Computed values

harmonic transition-state theory on RPBE//rev-vdW-DF2 predicts that the reaction Ir(MeCp)(cod)* → Ir(cod)* + (MeCp)* on Ir(111) precovered with 5.6 NH per nm² (1.61 nm² cell, cod: 1,5-cyclooctadiene) (remark: the layer has a lower arrangement that the search missed; the search may have missed a lower arrangement of the layer; DFT didn't follow the whole path; may be too fast, as any rise to the separated fragments isn't counted; the reactant is unbound in this method, so this means little) has a log10 of the forward rate constant in s⁻¹ at 200 °C of -16.1, a log10 of the forward rate constant in s⁻¹ at 300 °C of -11.2 and a log10 of the forward rate constant in s⁻¹ at 400 °C of -7.7.
harmonic transition-state theory on rev-vdW-DF2 predicts that the splitting of adsorbed Al(CH<sub>3</sub>CH(CH<sub>2</sub>)CH<sub>3</sub>)F<sub>2</sub> into surface-bound Al(CH<sub>3</sub>CH(CH<sub>2</sub>)CH<sub>3</sub>)F and one fluorine adatom on the Al/Ru-terminated (110) face of RuAl (remark: this method missed its lab check on barriers) has a log10 of the forward rate constant in s⁻¹ at 200 °C of 7.1, a log10 of the forward rate constant in s⁻¹ at 300 °C of 8.2, a log10 of the forward rate constant in s⁻¹ at 400 °C of 8.9 and a log10 of the reactive sticking coefficient at 300 °C of 0.0.
harmonic transition-state theory on optB88-vdW//rev-vdW-DF2 gives dissociation of adsorbed PF into F and P on the mixed Ni/Si-terminated (010) surface of NiSi (cell setting with b < a < c) (remark: the same calculation in rev-vdW-DF2 missed its lab check on barriers) a log10 of the forward rate constant in s⁻¹ at 200 °C of 6.0, a log10 of the forward rate constant in s⁻¹ at 300 °C of 7.2, a log10 of the forward rate constant in s⁻¹ at 400 °C of 8.1 and a base-10 logarithm of the per-site reverse rate constant in s⁻¹ at 300 °C and unit coverages of -5.0.
harmonic transition-state theory on RPBE//rev-vdW-DF2 gives the reaction Ru(C2H5)Cp(CO)2* + H* → RuCp(CO)2* + C2H6* on Ru(10-15) precovered with 11.8 H per nm² (1.69 nm² cell) (remark: may be too fast, as any rise to the separated fragments isn't counted) a 200 °C forward rate constant per site at unit coverages, log10(k/s⁻¹) of 9.9, a 300 °C forward rate constant per site at unit coverages, log10(k/s⁻¹) of 10.5 and a 400 °C forward rate constant per site at unit coverages, log10(k/s⁻¹) of 10.9.